First-principles data

compound; system; functional; remark; result
Co(MeCp)2 adsorbed on α-cristobalite SiO2(101) with 4.9 single silanols per nm²; 0.61 intact molecules per nm²; RPBE-D3//r2SCAN+rVV10; the same calculation in r2SCAN+rVV10 missed its lab check; Ead (negative values indicate attraction to the surface) -0.70 eV
Si-H scission by OH⁻ (aq., SiH(GeH3)F-H cluster for SiGe); extra explicit waters: 3, etchant: 1 M, mechanism: associative; r2SCAN-D4/SMD//B3LYP-D4; "this method missed its lab check; rough, as its top isn't a saddle"; "ΔG‡(25 °C, largest rise from reactants or any earlier minimum) 40.2 kJ mol⁻¹; log10 of the pseudo-first-order Eyring rate constant per bond in s⁻¹ at 25 °C and 1 mol/L etchant 5.8"